Simulation summary

Crystal  Symmetry  Case  Functional  Remark  Result
GaCuLaMg  F-43m  Ag dopant on a Mg site (Ag_Mg), sublattice concentration 1/8  DFT (r2SCAN)  -  lattice parameter a 6.979 Å; mean distance between the dopant and its 8 nearest neighbours 2.993 Å; volume change per atom -0.740 %
Al2Ir2Fe2TiZr  P-4m2  -  DSH  -  calculated max. energy gap near EF 1.732 eV; calculated gap between the highest occupied and lowest unoccupied levels 1.732 eV
stannite ZnCu2GeS4  I-42m  Pb dopant on a Cu site (Pb_Cu), sublattice concentration 1/8  DFT (r2SCAN)  -  lattice parameter a 5.367 Å; cell parameter along the c axis 10.90 Å; mean distance between the dopant and its 4 nearest neighbours 2.734 Å; volume change per atom 6.008 %
AlRh5(101)  P4/mmm  film thickness 10.6 Å  MS-PBEl  -  DOS within ~0.2 eV of EF 1.160 states/eV per atom
Nb2ScMgN4  P2/m  -  vdW-DF-C09  -  DOS within ~0.4 eV of EF 0.353 states/eV per atom
Al5Ga4Zn  P-1  Si dopant on a Ga site (Si_Ga) (site 2 of 2), sublattice concentration 1/20  MACE-MPA-0 (machine-learned potential)  doubtful  ΔE_sub 0.5 eV
4Hb-TaS2  -  Te dopant on a S site (Te_S) (site 1 of 2), sublattice concentration 1/24  r2SCAN+D3(BJ)  -  DOS within ~0.4 eV of EF 0.507 states/eV per atom
HfSn2S3Se3  R3  sheet, 2 layers  optPBE-vdW  doubtful  electron affinity χ 5.7 eV